amorphous InGaZnO4 with 6.9 OH per nm², reaction OH* + H2O2 → OOH* + H2O (surface group's replacement), 1.16 nm² cell; r2SCAN+rVV10 (remark: one patch of a glass that a learned potential made); saddle-point distance R(Ga···O) of the bond formed in the reaction: 1.92 Å; H-O distance at the transition state (a bond that the reaction forms, shorter of two): 1.02 Å; H-O distance at the transition state (a bond that the reaction forms, longer of two): 1.45 Å; interatomic O-H distance at the TS for the shorter of two bonds that break: 1.09 Å; transition-state O-H bond length, longer of the two bonds broken: 1.61 Å; saddle-point distance R(Ga···O) of the bond broken in the reaction: 1.94 Å